DFT results

Mobile holes (h⁺) in B20 RuSi was studied in HSE06+SOC, where its Seebeck coefficient at 300 K and a carrier concentration of 1e+18 cm⁻³ equals 620 μV/K, its Seebeck coefficient at 300 K and a carrier concentration of 1e+19 cm⁻³ equals 422 μV/K, its Seebeck coefficient at 300 K and a carrier concentration of 1e+20 cm⁻³ equals 232 μV/K and its Seebeck coefficient at 300 K and a carrier concentration of 1e+21 cm⁻³ equals 91 μV/K.
Within r2SCAN+SOC, electrons in the conduction band of Ba<sub>2</sub>Ti<sub>3</sub>O<sub>8</sub> (barium titanium oxide) (space group C2/m, monoclinic) is found to have a Seebeck coefficient at 300 K and a carrier concentration of 1e+18 cm⁻³ of -698 μV/K, a Seebeck coefficient at 300 K and a carrier concentration of 1e+19 cm⁻³ of -500 μV/K, a Seebeck coefficient at 300 K and a carrier concentration of 1e+20 cm⁻³ of -306 μV/K and a Seebeck coefficient at 300 K and a carrier concentration of 1e+21 cm⁻³ of -129 μV/K.
Mobile holes (h⁺) in Cd<sub>3</sub>Te<sub>2</sub>S (space group P3m1, trigonal) was studied in r2SCAN+SOC (remark: The undoped crystal's own electrons and holes change the coefficient by 10 μV/K or more up to 10¹⁸ per cm³ at 600 K and up to 10¹⁹ at 900 K, and the second set's often at heavier doping and lower temperature too. Those values, of which some even have their sign reversed, hang on the gap, and on giving electrons and holes the same relaxation time. r2SCAN usually makes a gap too narrow. HSE06 gives these bands a gap of 0.70 eV), where its Seebeck coefficient at 300 K and a carrier concentration of 1e+18 cm⁻³ equals 391 μV/K, its Seebeck coefficient at 300 K and a carrier concentration of 1e+19 cm⁻³ equals 205 μV/K, its Seebeck coefficient at 300 K and a carrier concentration of 1e+20 cm⁻³ equals 59 μV/K and its Seebeck coefficient at 300 K and a carrier concentration of 1e+21 cm⁻³ equals 36 μV/K.
Holes in Ca3PN (space group Pm-3m) was studied in HSE06+SOC, where its Seebeck coefficient at 300 K and a carrier concentration of 1e+18 cm⁻³ equals 453 μV/K, its Seebeck coefficient at 300 K and a carrier concentration of 1e+19 cm⁻³ equals 263 μV/K, its Seebeck coefficient at 300 K and a carrier concentration of 1e+20 cm⁻³ equals 108 μV/K and its Seebeck coefficient at 300 K and a carrier concentration of 1e+21 cm⁻³ equals 29 μV/K.
Holes in Ge3TeSe2 (space group P21/m) was studied in r2SCAN+SOC (remark: The undoped crystal's own electrons and holes change the coefficient by 10 μV/K or more up to 10¹⁸ per cm³ at 300 K, up to 10¹⁹ at 600 K and up to 10²⁰ at 900 K, and the second set's often at heavier doping and lower temperature too. Those values, of which some even have their sign reversed, hang on the gap, and on giving electrons and holes the same relaxation time. r2SCAN usually makes a gap too narrow. HSE06 gives these bands a gap of 0.42 eV), where its Seebeck coefficient at 300 K and a carrier concentration of 1e+18 cm⁻³ equals 408 μV/K, its Seebeck coefficient at 300 K and a carrier concentration of 1e+19 cm⁻³ equals 289 μV/K, its Seebeck coefficient at 300 K and a carrier concentration of 1e+20 cm⁻³ equals 105 μV/K and its Seebeck coefficient at 300 K and a carrier concentration of 1e+21 cm⁻³ equals 18 μV/K.
Mobile holes (h⁺) in intermetallic ThGa<sub>2</sub> (space group I4<sub>1</sub>/amd, tetragonal) was studied in HSE06+SOC, where its Seebeck coefficient at 300 K and a carrier concentration of 1e+18 cm⁻³ equals 4 μV/K, its Seebeck coefficient at 300 K and a carrier concentration of 1e+19 cm⁻³ equals 39 μV/K, its Seebeck coefficient at 300 K and a carrier concentration of 1e+20 cm⁻³ equals 118 μV/K and its Seebeck coefficient at 300 K and a carrier concentration of 1e+21 cm⁻³ equals 36 μV/K.
Electrons in ZnTaO3F (space group P-1) was studied in HSE06+SOC, where its Seebeck coefficient at 300 K and a carrier concentration of 1e+18 cm⁻³ equals -636 μV/K, its Seebeck coefficient at 300 K and a carrier concentration of 1e+19 cm⁻³ equals -439 μV/K, its Seebeck coefficient at 300 K and a carrier concentration of 1e+20 cm⁻³ equals -246 μV/K and its Seebeck coefficient at 300 K and a carrier concentration of 1e+21 cm⁻³ equals -80 μV/K.
Mobile holes (h⁺) in intermetallic ZrTi<sub>2</sub>Ni<sub>9</sub> (space group R-3m, rhombohedral) was studied in HSE06+SOC, where its Seebeck coefficient at 300 K and a carrier concentration of 1e+18 cm⁻³ equals -5 μV/K, its Seebeck coefficient at 300 K and a carrier concentration of 1e+19 cm⁻³ equals -5 μV/K, its Seebeck coefficient at 300 K and a carrier concentration of 1e+20 cm⁻³ equals -5 μV/K and its Seebeck coefficient at 300 K and a carrier concentration of 1e+21 cm⁻³ equals 5 μV/K.
Mobile holes (h⁺) in MgHg<sub>2</sub>Cd<sub>2</sub>Se<sub>5</sub> (magnesium mercury cadmium selenide) (space group I-4m2, tetragonal) was studied in HSE06+SOC, where its Seebeck coefficient at 300 K and a carrier concentration of 1e+18 cm⁻³ equals 483 μV/K, its Seebeck coefficient at 300 K and a carrier concentration of 1e+19 cm⁻³ equals 294 μV/K, its Seebeck coefficient at 300 K and a carrier concentration of 1e+20 cm⁻³ equals 142 μV/K and its Seebeck coefficient at 300 K and a carrier concentration of 1e+21 cm⁻³ equals 37 μV/K.
Mobile holes (h⁺) in YNbO<sub>4</sub> (yttrium niobium oxide) (space group P2/c, monoclinic) was studied in r2SCAN+SOC, where its Seebeck coefficient at 300 K and a carrier concentration of 1e+18 cm⁻³ equals 595 μV/K, its Seebeck coefficient at 300 K and a carrier concentration of 1e+19 cm⁻³ equals 397 μV/K, its Seebeck coefficient at 300 K and a carrier concentration of 1e+20 cm⁻³ equals 209 μV/K and its Seebeck coefficient at 300 K and a carrier concentration of 1e+21 cm⁻³ equals 82 μV/K.
Electrons in the conduction band of BaP<sub>8</sub> (barium phosphide) (space group P-1, triclinic) was studied in HSE06+SOC, where its Seebeck coefficient at 300 K and a carrier concentration of 1e+18 cm⁻³ equals -515 μV/K, its Seebeck coefficient at 300 K and a carrier concentration of 1e+19 cm⁻³ equals -320 μV/K, its Seebeck coefficient at 300 K and a carrier concentration of 1e+20 cm⁻³ equals -150 μV/K and its Seebeck coefficient at 300 K and a carrier concentration of 1e+21 cm⁻³ equals -36 μV/K.
Mobile holes (h⁺) in AsS<sub>2</sub> (space group P2<sub>1</sub>, monoclinic) was studied in HSE06+SOC, where its Seebeck coefficient at 300 K and a carrier concentration of 1e+18 cm⁻³ equals 520 μV/K, its Seebeck coefficient at 300 K and a carrier concentration of 1e+19 cm⁻³ equals 323 μV/K, its Seebeck coefficient at 300 K and a carrier concentration of 1e+20 cm⁻³ equals 143 μV/K and its Seebeck coefficient at 300 K and a carrier concentration of 1e+21 cm⁻³ equals 43 μV/K.